Compound & Case & Functional & Remark & O K-edge absorption cross section at the 1st of 3 peaks [Mb] & O K-edge absorption cross section at the 2nd of 3 peaks [Mb] & Peak absorption cross section σ_peak at the oxygen K edge (3rd peak out of 3) [Mb] \\
\hline
amorphous oxide with a metal composition of In:Ga:Zn = 3:2:1 & O atom (neighbours Ga at 1.91 Å (which has 5 O), In at 2.08 Å (5 O), In at 2.12 Å (6 O)), pristine, quenched model 3, 1 eV broadening, energies calibrated against the measured ZnO peak & LAK with a full core hole on r²SCAN geometries & not checked against measurements; a learned potential made the glass & 1.12 & 0.71 & 0.38 \\